Computed values

- diamond-cubic Ge in Fd-3m, (Bi_Ge–C_Ge) defect complex, ground-state configuration in each charge state: HSE06 relaxation volume (charge 0) -7.5 Å³, slope of the formation energy with tensile biaxial strain in the (001) plane (charge 0) 44 meV/%, slope of the formation energy with tensile strain under uniaxial stress along [110] (charge 0, minimum over orientations) -14 meV/%, slope of the formation energy with tensile strain under uniaxial stress along [110] (charge 0, maximum over orientations) 58 meV/%
- pre-reaction complex of the gas-phase silylation ScCl3 + Si2Cl6 → Sc(SiCl3)Cl2 + SiCl4, S = 0: PBE0-D3(BJ)//ωB97X-D3(BJ) (remark: not checked against measurements) enthalpy at 298 K relative to the separated reactants -56.8 kJ/mol